{"compound": "ReSTe", "space_group": "F-43m", "method": "rev-vdW-DF2", "remark": "doubtful: the gap is so narrow that the bands may be crossed or inverted", "computed electronic band gap [eV]": 0.08}
{"compound": "ZnSrBaSb2", "space_group": "Cmc21", "method": "r²SCAN", "cell volume per atom [Å³ per atom]": 34.1}
{"compound": "W2Pd2TiHf", "space_group": "Imm2", "method": "GGA-PBEsol", "remark": "without LO-TO splitting", "top zone-centre optical mode [cm⁻¹]": 298}
{"compound": "OsBeGe", "space_group": "I4mm", "method": "r²SCAN", "lowest Γ-point phonon frequency excluding acoustic modes (imaginary reported as negative) [cm⁻¹]": 178.0, "mean phonon thermal conductivity κ_ph at a temperature of 300 K [W/(m K)]": 28.93, "κ_ph(300 K) perpendicular to the c axis [W/(m K)]": 30.73, "κ_L along the c axis at 300 K [W/(m K)]": 25.35, "directionally averaged lattice thermal conductivity at 300 K without isotope scattering [W/(m K)]": 33.11}
{"compound": "Rb4HCl2Br", "space_group": "P2/m", "system": "on the lattice of Cs4HCl2Br", "method": "PBEsol0", "computed electronic band gap [eV]": 4.44}
{"compound": "cadmium metastannate (CdSnO3)", "space_group": "C2/m", "method": "r²SCAN+rVV10", "remark": "doubtful", "reciprocal of the direction-averaged inverse hole effective mass [m₀]": 1.534}
{"compound": "V5NbHf2S12", "space_group": "P1", "method": "HSE", "computed electronic band gap [eV]": 1.35}
{"compound": "TaZr2TiN4", "space_group": "Cmmm", "method": "MACE-MPA-0 (machine-learned potential)", "E_form [eV atom⁻¹]": -1.51}
{"compound": "ZrHf3C4", "space_group": "Pmmm", "method": "HSEsol", "cell volume per atom [Å³ per atom]": 12.4}
{"compound": "PdKCsGe2", "space_group": "P-6m2", "method": "B3LYP", "remark": "without LO-TO splitting", "top zone-centre optical mode [cm⁻¹]": 382}
{"compound": "Be4TeO3", "space_group": "P-43m", "method": "r²SCAN", "computed electronic band gap [eV]": 0.17}
{"compound": "ZrTiCN", "space_group": "R3m", "method": "r²SCAN", "phonon-induced electrical resistivity parallel to the basal plane at 300 K [μΩ cm]": 16.15, "c-axis electron-phonon resistivity at 300 K [μΩ cm]": 14.81, "e-ph coupling constant": 0.509, "300 K electron mean free path [nm]": 6.626}